Computed values

compound & symmetry & theory & result \\
\hline
Pr3Zn11 & Immm & DFT (r2SCAN) & single-crystal elastic constant C44 47.5 GPa; single-crystal elastic constant C55 24.9 GPa; single-crystal elastic constant C66 43.4 GPa \\
B3NbRh & Cmcm & DFT (r2SCAN) & single-crystal elastic constant C11 497 GPa; single-crystal elastic constant C12 186 GPa; single-crystal elastic constant C13 198 GPa; single-crystal elastic constant C22 602 GPa; single-crystal elastic constant C23 173 GPa; single-crystal elastic constant C33 531 GPa \\
CaF4Mn & C2/c & r2SCAN+U & single-crystal elastic constant C11 146 GPa; single-crystal elastic constant C12 47.8 GPa; single-crystal elastic constant C13 71.1 GPa; single-crystal elastic constant C22 115 GPa; single-crystal elastic constant C23 34.1 GPa; single-crystal elastic constant C33 105 GPa \\
Ni5Sr2Zn5 & Pmmm & DFT (r2SCAN) & single-crystal elastic constant C11 192 GPa; single-crystal elastic constant C12 78.3 GPa; single-crystal elastic constant C13 62.4 GPa; single-crystal elastic constant C22 156 GPa; single-crystal elastic constant C23 52.5 GPa; single-crystal elastic constant C33 152 GPa \\
Sc3Te2 & Pnma & DFT (r2SCAN) & single-crystal elastic constant C44 58.6 GPa; single-crystal elastic constant C55 37.5 GPa; single-crystal elastic constant C66 53.8 GPa \\
GaPd6Zr & P4/mmm & DFT (r2SCAN) & single-crystal elastic constant C11 241 GPa; single-crystal elastic constant C12 152 GPa; single-crystal elastic constant C13 148 GPa; single-crystal elastic constant C33 236 GPa; single-crystal elastic constant C44 93.2 GPa; single-crystal elastic constant C66 86.0 GPa \\
Y2MnNi4P3 & P-4m2 & DFT (r2SCAN) & single-crystal elastic constant C11 238 GPa; single-crystal elastic constant C12 92.4 GPa; single-crystal elastic constant C13 117 GPa; single-crystal elastic constant C33 200 GPa; single-crystal elastic constant C44 83.6 GPa; single-crystal elastic constant C66 68.5 GPa \\
As2La6S3Si & C2/m & r2SCAN+rVV10 & single-crystal elastic constant C44 73.8 GPa; single-crystal elastic constant C55 35.4 GPa; single-crystal elastic constant C66 33.0 GPa; single-crystal elastic constant C15 20.3 GPa; single-crystal elastic constant C25 -9.3 GPa; single-crystal elastic constant C35 -6.1 GPa \\